Computed values

According to scalar-relativistic CCSD(T), a pair of neutral Br and Ir atoms in vacuum (lowest electronic state found, head-on collision, vs. center-of-mass energy) (remark: not checked against measurements) has a minimum approach distance at an energy of 300 eV of 0.932 Å, a minimum approach distance at an energy of 1000 eV of 0.689 Å and a minimum approach distance at an energy of 3000 eV of 0.508 Å.

According to DD-RSH-CAM, carbon at the hafnium position (C$_{Hf}$) in o-HfO$_2$ (Pca2$_1$, #29) (remark: a further charge may be stable; the carriers may be the host's own; a charge may not be stable) has a highest stable charge q of 4 e.

According to HSE06 on r2SCAN+rVV10 geometries, layered hexagonal Al$_{0.83}$Sc$_{0.17}$N alloyed with Ga (33.3% of the cation sublattice), flat layers imposed (fully relaxed, single Al$_{24}$Ga$_{16}$Sc$_8$N$_{48}$ SQS) (remark: this method missed its lab check) has a theoretical band gap (counting any defect levels) of 3.54 eV.

At the scalar-relativistic LDA level, a pair of neutral Rh and Ba atoms in vacuum (lowest electronic state found, head-on collision, vs. center-of-mass energy) (remark: not checked against measurements) shows a minimum approach distance at an energy of 1000 eV of 0.718 Å and a minimum approach distance at an energy of 3000 eV of 0.521 Å.

At the LDA level, rutile-type TiO$_2$ ((111) film strained 50% of the way to the lattice of SnO2, space group Cc) (remark: not checked against measurements) shows a theoretical band gap of 1.95 eV.

At the scalar-relativistic CCSD(T) level, an isolated pair of neutral Al and Si atoms (lowest electronic state found, relative to the separate atoms) (remark: not checked against measurements) shows an interatomic potential energy U(r) at r = 0.4 Å of 883.9 eV, an interatomic potential energy U(r) at r = 0.45 Å of 683.5 eV, an interatomic potential energy U(r) at r = 0.5 Å of 530.3 eV, an interatomic potential energy U(r) at r = 0.6 Å of 299.3 eV, an interatomic potential energy U(r) at r = 0.7 Å of 176.5 eV and an interatomic potential energy U(r) at r = 0.8 Å of 110.1 eV.

According to r2SCAN+rVV10//rev-vdW-DF2, the reaction Ru(CH3C(O)CC(CH3)O)(acac)2* → Ru(acac)2* + CH3C(O)CC(CH3)O* on Ru/Si-terminated CsCl-type RuSi(110) (acac: acetylacetonate) (remark: the same calculation in rev-vdW-DF2 missed its lab check) has an intrinsic activation energy of the surface step, from the adsorbed reactant of 0.41 eV.

According to HSE06, a substitutional silver atom (Ag$_{Si}$) in diamond cubic Si (lowest-energy configuration for each charge state) (remark: the spin is unsure; it may have changed its form) has a Fermi level above E$_V$ at which the stable charge state changes between +1 and 0, for the lowest-energy defect orientation at +1% strain under uniaxial stress along [110] of 0.231 eV.

According to B3LYP-D4/C-PCM with no outer waters, [VCl$_2$(H$_2$O)$_4$](aq) (octahedral, spin multiplicity 4) has an internuclear distance of the V–Cl bond of 2.475 Å and a V–OH₂ distance of 2.182 Å.

At the rev-vdW-DF2 level, the bond scission of adsorbed CH$_2$CHCHC that gives CHCHCHC* and H* on iridium (111) shows a d(C–H) at the transition state for the bond being cleaved of 1.48 Å, a ν$_{imag}$ of the transition state (magnitude, slab frozen) of 755 cm⁻¹, a transition-state net Bader charge of the adsorbate of -0.47 e and a ΔZPE‡ (forward) of -0.15 eV.

According to HSE06 ΔSCF on r2SCAN+rVV10 geometries, an O atom (in BCl3HHfO2; bonded to B and Hf; accepting an H bond from O) of the adsorbed product of the step B-O-H* + HfCl4 → B-O-HfCl3* + HCl (earlier: BCl3 binds at O-H and loses Cl as HCl, then H2O replaces the grafted group's Cl with OH, releasing HCl (twice)) on α-cristobalite SiO2(101) with 4.9 single silanols per nm² (coverage 0.61 per nm²) (remark: its lab check passed, but had no case like this; the product may have lower forms) has a binding energy E$_b$ of the oxygen 1s level with respect to the vacuum level of the surface without adsorbates (calibrated to one measured line) of 537.20 eV and an O 1s chemical shift referenced to the substrate's own O 1s line of -0.75 eV.

At the r2SCAN level, an In atom (bonded to 6 O at 2.09 to 2.41 Å) in amorphous indium gallium zinc oxide with an atomic ratio of In:Ga:Zn = 3:1:1 (defect-free quenched configuration #2) (remark: such values missed their lab check, which had only other elements; a learned potential made the glass; the sign means little, as η is near 1) shows a ¹¹⁵In quadrupolar coupling constant C_Q of 181 MHz and a quadrupolar asymmetry of 0.90.

According to r2SCAN, Ta at the coincidence interface of Ru(0001) with Al-terminated α-Al2O3(0001) (one impurity atom per 0.76 nm², near-coincidence match of 3:1 surface cells, in-plane rotation 30°, misfit accommodated by straining Al$_2$O$_3$ -1.6% and -1.6%) (remark: not checked against measurements; an idealized interface, with no sites tried inside the Al2O3; the cell's two interfaces act on each other across the thin layer; a lower structure may exist; a lower, rearranged form isn't counted) has a ΔE$_{seg}$ (free surface) for a solute moving from a bulk Ru substitutional site onto the Ru fracture surface, negative if bound of -0.41 eV.

At the PBE0-D3(BJ)//ωB97X-D3(BJ) level, electron-attachment-induced OH loss from gas-phase WCl(OH) giving WCl⁻ (remark: not checked against measurements; a ground state's spin is unsure) shows a 0 K thermochemical limit for the reaction of 3.38 eV.

At the r2SCAN level, Mo (Im$\bar{3}$m, #229) (stretched along [111] with all other stress components relaxed to a constant 4 GPa hydrostatic pressure, stress and strain in excess of their hydrostatic values) shows a true stress at 15% elongation of 26.3 GPa, a true stress at 17.5% elongation of 29.3 GPa, a true stress at 20% elongation of 31.7 GPa, a true stress at 22.5% elongation of 33.5 GPa, a true stress at 25% elongation of 33.9 GPa and a true stress at 27.5% elongation of 33.0 GPa.

According to rev-vdW-DF2, the reaction SiBr* + H* → HBr* + Si* on Si-terminated TaSi$_2$(10$\bar{1}$2) (remark: the surface itself rearranges; an earlier saddle may be higher) has a d(Si–Br) at the transition state for the bond being cleaved of 3.48 Å, a d$_{TS}$(Br-H), forming bond of 1.65 Å, a ν$_{imag}$ of the transition state (magnitude, slab frozen) of 138 cm⁻¹, a transition-state net Bader charge of the adsorbate of -0.46 e and a ΔZPE‡ (forward) of -0.10 eV.